First-principles data

Q: What does PBEsol on rescaled RPBE geometries give for C_i diffusion in Fe [Im-3m] (FM) (remark: the same calculation in RPBE missed its lab check on diffusivities)?
A: The migration barrier for diffusion in three dimensions (without zero-point energy) is 0.82 eV and the migration barrier for diffusion in three dimensions (with zero-point energy from RPBE) is 0.79 eV.